{"formula": "ThGa12", "sg": "#225", "xc": "r²SCAN", "formation energy [eV per atom]": 0.03}
{"formula": "YSc2N3", "sg": "#139", "case": "under biaxial strain of +0.8% in the (001) plane", "xc": "GGA-PBEsol", "volume [Å³ per atom]": 12.5}
{"formula": "ScInAl2O6", "sg": "#146", "xc": "MACE-MPA-0 (machine-learned potential)", "elastic constant C44 [GPa]": 84.19, "Poisson's ratio (Hill average)": 0.293, "longitudinal speed of sound in a polycrystal [km/s]": 8.006, "transverse speed of sound in a polycrystal [km/s]": 4.333, "elastic Debye temperature [K]": 655.5}
{"formula": "K2NaCl3", "sg": "#139", "xc": "GGA-PBE", "electron effective mass [electron masses]": 0.45}
{"formula": "TlAlPAs", "sg": "#156", "xc": "RPBE", "remark": "doubtful", "shear modulus (Hill average) [GPa]": 25.77, "Young's modulus (Hill average) [GPa]": 66.21, "elastic constant C11 [GPa]": 85.73, "elastic constant C12 [GPa]": 39.79, "elastic constant C13 [GPa]": 24.72, "elastic constant C33 [GPa]": 111.1}
{"formula": "Mo2F5", "sg": "#15", "xc": "GGA-PBEsol", "remark": "not the ground state", "magnetic moment [μB per atom]": 1.00}
{"formula": "LaAgBiSb", "sg": "#129", "xc": "MACE-MPA-0 (machine-learned potential)", "lowest optical phonon at the zone centre (negative if imaginary) [cm⁻¹]": 40.84}
{"formula": "Co2NiSi6", "sg": "I4/mmm", "case": "+1.6% biaxial strain in the (110) plane", "xc": "LAK", "density of states within about 0.2 eV of the Fermi level [states/eV per atom]": 0.236}
{"formula": "InSbS4", "sg": "#65", "case": "at 2 gigapascals", "xc": "GGA-PBEsol", "volume [Å³ per atom]": 22.7}
{"formula": "PtPdSe4", "sg": "#14", "case": "under biaxial strain of +1% in the (001) plane", "xc": "r2SCAN+rVV10", "calculated smallest direct gap [eV]": 0.676}
{"formula": "InPO4", "sg": "#152", "case": "[1-100], [11-20] shear strain component = +4.5%", "xc": "r²SCAN", "electron effective mass [electron masses]": 0.49}
{"formula": "Li4AgI5", "sg": "R-3m", "xc": "PET-MAD-S 1.6 (machine-learned potential)", "remark": "without LO-TO splitting", "highest zone-center phonon [cm⁻¹]": 301}
{"formula": "Ag6CS", "sg": "#187", "case": "lattice parameters set to Ag6CSe values", "xc": "GGA-PBE", "density of states within about 0.2 eV of the Fermi level [states/eV per atom]": 0.298}
{"formula": "AlCu3", "sg": "#25", "case": "lattice parameters set to NiCu3 values", "xc": "rSCAN", "density of states within about 0.2 eV of the Fermi level [states/eV per atom]": 0.279}
{"formula": "CdHgZn2S4", "sg": "P3m1", "case": "at 4 GPa", "xc": "GGA-PBE", "remark": "without LO-TO splitting", "highest zone-center phonon [cm⁻¹]": 346}
{"formula": "W2Ga3", "sg": "P4/m", "xc": "r²SCAN", "density of states within about 0.2 eV of the Fermi level [states/eV per atom]": 0.458}
{"formula": "Ga3PAs2", "sg": "#44", "case": "[010], [100] shear strain component = +1.12%", "xc": "GGA-PBEsol", "calculated band gap [eV]": 0.83}
{"formula": "1T-HfS2", "sg": "P-3m1", "case": "-2% uniaxial strain along [1-100]", "xc": "GW (G0W0 from PBEsol)", "calculated smallest direct gap [eV]": 2.594}
{"formula": "ordered Ga0.4Al0.6P0.6As0.4", "sg": "#160", "case": "under biaxial strain of -0.75% in the (0001) plane", "xc": "PBEsol+D3", "electron effective mass [electron masses]": 0.35}
{"formula": "LiBiO3", "sg": "#167", "xc": "GGA-PBE", "remark": "doubtful: it includes the strain energy of another functional's geometry", "formation energy [eV per atom]": -1.11}
{"formula": "Ba2CdTeS6", "sg": "#87", "xc": "GGA-PBEsol", "density of states within about 0.2 eV of the Fermi level [states/eV per atom]": 0.182}
{"formula": "WHfS2Se2", "sg": "#156", "xc": "LDA", "remark": "doubtful: it includes the strain energy of another functional's geometry", "formation energy [eV per atom]": -1.08}
{"formula": "Ga3Al3NAs5", "sg": "#6", "case": "+2.4% uniaxial deformation along [001]", "xc": "PET-MAD-S 1.6 (machine-learned potential)", "energy relative to the unstrained cell [meV/atom]": 4.362, "uniaxial stress, positive in tension [GPa]": 2.878}
{"formula": "Cu2NiSn", "sg": "#216", "xc": "r²SCAN", "calculated band gap [eV]": 0.00}